Simulation summary

Crystal, Space group, System, Functional, d(Ta–Al) of the most stretched bond at compressive strain εc = 10% [Å], d(Ta–Al) of the most stretched bond at compressive strain εc = 11% [Å], d(Ta–Al) of the most stretched bond at compressive strain εc = 11.6% [Å], d(Ta–Al) of the most stretched bond at compressive strain εc = 12% [Å], d(Ta–Al) of the most stretched bond at compressive strain εc = 12.5% [Å], d(Ta–Al) of the most stretched bond at compressive strain εc = 13% [Å]
tetragonal tantalum trialuminide, I4/mmm, "D0_22, uniaxial-stress compression along [100], lateral stresses relaxed to zero", DFT (r2SCAN), 2.963, 2.980, 2.989, 2.997, 3.007, 3.017